1. SrGa4Sn4 in P4_2/nmc, tetragonal: r2SCAN meta-GGA energy width ΔE of the hyperbolic window 0.00 eV, average interband dielectric loss factor ε″ over the 800–2500 nm band 96
2. YMg14Si in Amm2, orthorhombic: r2SCAN meta-GGA energy width ΔE of the hyperbolic window 0.00 eV, average interband dielectric loss factor ε″ over the 800–2500 nm band 78
3. BaCaMg in P4/nmm, tetragonal: r2SCAN meta-GGA energy width ΔE of the hyperbolic window 0.00 eV, average interband dielectric loss factor ε″ over the 800–2500 nm band 30
4. Ba2Pd2GaAl in Ibam, orthorhombic: r2SCAN+rVV10 energy width ΔE of the hyperbolic window 0.00 eV, average interband dielectric loss factor ε″ over the 800–2500 nm band 28
5. CaGa6 in P4/mmm, tetragonal: r2SCAN meta-GGA energy width ΔE of the hyperbolic window 0.00 eV, average interband dielectric loss factor ε″ over the 800–2500 nm band 24
6. Y2PdCu in P4/mmm, tetragonal: r2SCAN meta-GGA energy width ΔE of the hyperbolic window 0.00 eV, average interband dielectric loss factor ε″ over the 800–2500 nm band 22
7. SrMgCu2Ge2 in P-3m1: r2SCAN meta-GGA energy width ΔE of the hyperbolic window 0.00 eV, average interband dielectric loss factor ε″ over the 800–2500 nm band 18
8. La2NiGa7 in P4mm, tetragonal: r2SCAN meta-GGA energy width ΔE of the hyperbolic window 0.00 eV, average interband dielectric loss factor ε″ over the 800–2500 nm band 53
9. Sr4ZnIn3 in P4/mmm, tetragonal: r2SCAN meta-GGA energy width ΔE of the hyperbolic window 0.00 eV, average interband dielectric loss factor ε″ over the 800–2500 nm band 21
10. Ba2Ag2Al3 in C2/m, monoclinic: r2SCAN meta-GGA energy width ΔE of the hyperbolic window 0.00 eV, average interband dielectric loss factor ε″ over the 800–2500 nm band 26
11. FeZn2 in Cmcm: r2SCAN meta-GGA energy width ΔE of the hyperbolic window 0.00 eV, average interband dielectric loss factor ε″ over the 800–2500 nm band 31
12. CaPd2Sn in Pmmn, orthorhombic: r2SCAN meta-GGA energy width ΔE of the hyperbolic window 0.31 eV, average interband dielectric loss factor ε″ over the 800–2500 nm band 23
13. ZrSn3 in Cmcm, orthorhombic: r2SCAN meta-GGA energy width ΔE of the hyperbolic window 0.00 eV, average interband dielectric loss factor ε″ over the 800–2500 nm band 49
14. La4YCu5 in P4/mmm: r2SCAN meta-GGA energy width ΔE of the hyperbolic window 0.00 eV, average interband dielectric loss factor ε″ over the 800–2500 nm band 24
15. Ti4Al3 in P6/mmm, hexagonal: r2SCAN meta-GGA energy width ΔE of the hyperbolic window 0.00 eV, average interband dielectric loss factor ε″ over the 800–2500 nm band 46
16. La3PTe2 in C2/c, monoclinic: r2SCAN+rVV10 energy width ΔE of the hyperbolic window 0.00 eV, average interband dielectric loss factor ε″ over the 800–2500 nm band 6.6
17. Y3MgRhPt2Zn2 in Amm2: r2SCAN meta-GGA energy width ΔE of the hyperbolic window 0.00 eV, average interband dielectric loss factor ε″ over the 800–2500 nm band 44
18. Ca2YPt2 in P4/mbm, tetragonal: r2SCAN meta-GGA energy width ΔE of the hyperbolic window 0.00 eV, average interband dielectric loss factor ε″ over the 800–2500 nm band 28
19. Y2Ir4Ge3Si in P-4m2, tetragonal: r2SCAN meta-GGA energy width ΔE of the hyperbolic window 0.00 eV, average interband dielectric loss factor ε″ over the 800–2500 nm band 33
20. Mg2Pd4Cu2B in I4/mmm, tetragonal: r2SCAN meta-GGA energy width ΔE of the hyperbolic window 0.00 eV, average interband dielectric loss factor ε″ over the 800–2500 nm band 33
21. Sr2Ir5Si4 in Fmmm, orthorhombic: r2SCAN meta-GGA energy width ΔE of the hyperbolic window 0.00 eV, average interband dielectric loss factor ε″ over the 800–2500 nm band 23
22. Y2CuIn8 in P4/mmm, tetragonal: r2SCAN meta-GGA energy width ΔE of the hyperbolic window 0.00 eV, average interband dielectric loss factor ε″ over the 800–2500 nm band 53
23. Mg4AlSn in P4/mmm: r2SCAN meta-GGA energy width ΔE of the hyperbolic window 0.00 eV, average interband dielectric loss factor ε″ over the 800–2500 nm band 7.1
24. Y2Au5Al8Si2 in Cmmm, orthorhombic: r2SCAN meta-GGA energy width ΔE of the hyperbolic window 0.00 eV, average interband dielectric loss factor ε″ over the 800–2500 nm band 40